DFT results

Ir (space group Fm-3m, No. 225), freestanding 1.78-nm-thick (111)-oriented thin film, 8-atomic-layer slab, ordered H adsorption on the top side at a coverage of 7.8 × 10¹⁴ atoms/cm² / PBEsol on rescaled r2SCAN geometries (remark: not checked against measurements) / [E(slab + n H) − E(slab) − (n/2) E(H2)]/n without ZPE -0.60 eV
RuAl (space group Pm-3m, No. 221), freestanding 1.12-nm-thick (111)-oriented thin film, 13 atomic layers, Al-terminated on both sides, ordered H adlayer of 6.5 atoms/nm² on the top surface / RPBE on rescaled r2SCAN geometries (remark: not checked against measurements) / [E(slab + n H) − E(slab) − (n/2) E(H2)]/n without ZPE -0.70 eV
Rh (space group Fm-3m, No. 225), freestanding 1.1-nm-thick (111)-oriented thin film, 5-atomic-layer slab, ordered H adsorption on the top side at a coverage of 8 × 10¹⁴ atoms/cm² / RPBE on rescaled r2SCAN geometries (remark: not checked against measurements) / [E(slab + n H) − E(slab) − (n/2) E(H2)]/n without ZPE -0.39 eV
Cu (space group Fm-3m, No. 225), freestanding 1.86-nm-thick (111)-oriented thin film, 9-atomic-layer slab, ordered H adsorption on the top side at a coverage of 9 × 10¹⁴ atoms/cm² / r²SCAN (remark: not checked against measurements) / [E(slab + n H) − E(slab) − (n/2) E(H2)]/n without ZPE -0.27 eV